First-principles data

According to transition-state theory on rev-vdW-DF2//r2SCAN+rVV10 (no better than guessing on published processes), the initial uptake of MoO2Cl2 after the inhibitor butylphosphonic acid (100 Pa; a full layer wherever it stays) on pair of bare Ru(0001) and, as its reference, amorphous HfO₂ with 6.7 OH/nm² (partial pressure of the precursor: 10 Pa) (remark: this method missed its lab check on sticking probabilities; first steps on ideal surfaces, not a film's selectivity; one patch of a glass that a learned potential made; the limits are for a further step that takes 1 s or no time; this approach missed its lab check on selectivity; uptake on HfO2 is rough) has a lower limit of log_10[R_uptake(Ru(0001))/R_uptake(HfO₂)] at 250 °C of -8.0 and an upper limit of the common logarithm of the uptake rate on Ru(0001) divided by that on HfO₂, 250 °C of 3.9.